DFT results

Task: estimate the harmonic transition-state theory on optB88-vdW//rev-vdW-DF2 result for the reaction Ru(Cp)* + O* → Ru(cyclo[CCHCHCHCH])* + OH* on Ru(0001) (remark: the same calculation in rev-vdW-DF2 missed its lab check on barriers).
Answer: 200 °C forward rate constant per site at unit coverages, log10(k/s⁻¹) -6.9, 300 °C forward rate constant per site at unit coverages, log10(k/s⁻¹) -3.6, 400 °C forward rate constant per site at unit coverages, log10(k/s⁻¹) -1.3 and log₁₀(k_−1/s⁻¹), reverse step, per site with θ = 1 for each reacting adsorbate, T = 300 °C 2.9

Task: estimate the harmonic transition-state theory on RPBE//rev-vdW-DF2 result for Br–H bond cleavage in adsorbed HBr on Mo(321), leaving Br* and H* (remark: the saddle is mainly another motion than the bond's breaking).
Answer: log10 k_fwd (s⁻¹) at 200 °C 12.6, log10 k_fwd (s⁻¹) at 300 °C 12.7, log10 k_fwd (s⁻¹) at 400 °C 12.9, log₁₀(k_−1/s⁻¹), reverse step, per site with θ = 1 for each reacting adsorbate, T = 300 °C -11.0 and log10 of the reaction probability per gas-surface collision at 300 °C -1.3